Simulation summary

Formula & Theory & Remark & Change in work function due to adsorption of one adsorbate per 1.12 nm² [eV] & Highest harmonic wavenumber of the adsorbate [cm^-1] \\
\hline
TaNI3 adsorbed on N-terminated ε-TaN(10-11) & rev-vdW-DF2 & some starts fell apart, so it may be short-lived & 0.41 & 823 \\